Computed values

monoclinic CrAsF (Pc); r²SCAN+rVV10; atomic volume: 16.6 Å^3/atom